Computed values

Crystal & Space group & Method & Magnetic moment [μB per atom] \\
\hline
LaFeGe$_3$ & I4mm & r²SCAN & 0.23 \\